V3C2 (R-3c), (0001) surface, 6.8 Å film / r²SCAN / net magnetization 0.48 μ_B/atom
hexagonal Pd2Si, Re_Si (site 2 of 2), 16.7% Re doping / mBEEF / D(E) averaged from about 0.4 eV below to about 0.4 eV above E_F 0.385 states/eV per atom
ScKTeS (C2/m, monoclinic) / PBEsol / formation energy from the elements -1.47 eV per atom
IrCr (P-6m2, hexagonal), (11-20) surface, film thickness 9.3 Å / LDA / electron work function 4.99 eV